{"formula": "Au2Pd(001)", "sg": "I4/mmm, #139", "case": "17.8 Å film", "xc": "PBEsol", "remark": "doubtful: it includes the strain energy of another functional's geometry", "surface energy [J/m²]": 1.3}
{"formula": "ZrTiO4", "sg": "I-4m2", "case": "(100) surface, 5.8 Å film", "xc": "rigid-ion Morse (force field)", "surface energy [J/m²]": 1.7}
{"formula": "W2MoGe2Si4", "sg": "C2/m", "case": "(010) surface, 6.9 Å film", "xc": "PET-OMat-S (machine-learned potential)", "surface energy [J/m²]": 1.8}
{"formula": "ScGaO3(001)", "sg": "C2/m, #12", "case": "11.7 Å film", "xc": "r2SCAN", "remark": "doubtful: it includes the strain energy of another functional's geometry", "surface energy [J/m²]": 1.7}
{"formula": "α-PbO2-type SnO2", "sg": "Pbcn", "case": "(010) surface, 11.7 Å film", "xc": "PBE", "surface energy [J/m²]": 1.3}
{"formula": "W3Ge2Si4(010)", "sg": "Fmm2, #42", "case": "20.8 Å film", "xc": "PET-OMat-S (machine-learned potential)", "surface energy [J/m²]": 1.6}
{"formula": "LiZnN", "sg": "F-43m", "case": "(110) surface, 8.6 Å film", "xc": "PBE+D3(BJ)", "remark": "doubtful: it includes the strain energy of another functional's geometry", "surface energy [J/m²]": 1.6}
{"formula": "cubic trisodium bismuthide(110)", "case": "13.4 Å film", "xc": "r2SCAN", "surface energy [J/m²]": 0.4}
{"formula": "Hf4CN3(11-20)", "sg": "R-3m, #166", "case": "6.4 Å film", "xc": "r2SCAN", "remark": "doubtful: it includes the strain energy of another functional's geometry", "surface energy [J/m²]": 3.3}
{"formula": "CaKCO3F(11-20)", "sg": "P-6m2, #187", "case": "10.3 Å film", "xc": "SevenNet-l3i5 (machine-learned potential)", "surface energy [J/m²]": 0.4}
{"formula": "AgTi3(111)", "sg": "Pm-3m, #221", "case": "7.0 Å film", "xc": "r2SCAN", "surface energy [J/m²]": 1.9}
{"formula": "Al3CuNiPt(110)", "sg": "P4mm, #99", "case": "8.4 Å film", "xc": "LDA", "remark": "doubtful: it includes the strain energy of another functional's geometry", "surface energy [J/m²]": 1.4}